* AgCuP$_{4}$ (P$\bar{1}$, triclinic): r²SCAN K$_{0}$ 84 GPa
* GaTlF$_{6}$ (R$\bar{3}$, rhombohedral): r²SCAN K$_{0}$ 32 GPa
* Li2TiO3 (C2/c): r²SCAN+U K$_{0}$ 134 GPa
* AcMg2Bi2 (P-3m1): r²SCAN+rVV10 K$_{0}$ 45 GPa
* WSi$_{2}$ (P6$_{2}$22, hexagonal): r²SCAN K$_{0}$ 235 GPa [measured: WSi2 (I4/mmm): bulk modulus = 222 GPa]
* Y$_{2}$AsTe (R$\bar{3}$m, rhombohedral): r²SCAN+rVV10 K$_{0}$ 75 GPa
* B2 InPd: r²SCAN+rVV10 K$_{0}$ 142 GPa
* Ge$_{2}$Te (Cmcm, orthorhombic): r²SCAN+rVV10 K$_{0}$ 36 GPa
* NOBF$_{4}$ (Pnma, orthorhombic): r²SCAN+rVV10 K$_{0}$ 25 GPa
* ordered SiTe$_{0.5}$Se$_{1.5}$ (C2, monoclinic): r²SCAN+rVV10 K$_{0}$ 25 GPa
* Fe7Si6 (R-3): r²SCAN K$_{0}$ 271 GPa
* Li2CuNbSe2S2 (Cmm2): r²SCAN K$_{0}$ 16 GPa